DFT results

1. Ba₂PbO₃ (space group P2, no. 3): r2SCAN with spin-orbit coupling r²SCAN conduction-band-edge Rashba constant 1.03 eV Å, proportion of conduction band edge spin polarization along one axis, r2SCAN meta-GGA 99 %, overall single-axis fraction of the CBM spin texture (r2SCAN) 99 %, valence-band-edge valley splitting calculated with r²SCAN 0.000 meV
2. BaCaCdBiAs (space group Cmc2₁, no. 36): r2SCAN with spin-orbit coupling r²SCAN conduction-band-edge Rashba constant 2.44 eV Å, proportion of conduction band edge spin polarization along one axis, r2SCAN meta-GGA 98 %, overall single-axis fraction of the CBM spin texture (r2SCAN) 96 %, valence-band-edge valley splitting calculated with r²SCAN 0.000 meV